First-principles data

r2SCAN+rVV10 predicts that a neutral In vacancy in Ca3In2As4 [Pnnm] (In-rich) has a defect formation enthalpy ΔHf of 2.79 eV.

r²SCAN gives a neutral Fe monovacancy in Fe₁₃Ga₃ [Amm2] (in the iron-rich limit, 4e position at fractional coordinates 0.5, 0.25, 0.28) a defect formation enthalpy ΔHf of 1.05 eV.